{"formula": "NiIrB", "sg": "Fdd2", "xc": "r2SCAN", "remark": "the magnetic order is undecided", "largest atomic moment [μB]": 0.35, "magnetisation [T]": 0.12, "size of the spin polarisation at Fermi level [%]": 30, "lead of parallel spins over the best other order [meV per magnetic atom]": 1}
{"formula": "Ca(VO)2(PO4)2", "sg": "Fdd2", "xc": "r2SCAN+U", "remark": "the magnetic order is undecided", "net moment [μB/atom]": 0.13}
{"formula": "Ba4Hf3O10", "sg": "I4/mmm", "xc": "r2SCAN", "shear modulus [GPa]": 82, "Young's modulus [GPa]": 206}
{"formula": "HfAl2", "sg": "Fd-3m", "xc": "r2SCAN", "density [g/cm³]": 7.52, "energy above competing phases [meV/atom]": -47, "cohesive energy [eV/atom]": 5.02, "states at Fermi level [per eV per atom]": 0.23, "experiment": "HfAl2 (P63/mmc): density = 7.532 g/cm³ (X-ray)"}
{"formula": "Ba3Cu2O5", "sg": "Immm", "xc": "r2SCAN+U", "largest atomic moment [μB]": 0.51, "magnetisation [T]": 0.00, "lead of parallel spins over the best other order [meV per magnetic atom]": -127}
{"formula": "In2SnSe(1 1 0)", "sg": "I-42d", "xc": "r2SCAN+rVV10", "surface energy [J/m2]": 0.49}
{"formula": "6H-perovskite Ba3FeRu2O9", "xc": "r2SCAN", "energy of formation [eV/atom]": -2.16}
{"formula": "Rh13Pt3", "sg": "Amm2", "xc": "r2SCAN", "width of the hyperbolic range of photon energy [eV]": 0.00, "chroma C*": 3, "lightness L*": 92, "redness a*": 0.00, "yellowness b*": 3, "least plasma energy over polarisations [eV]": 7.11}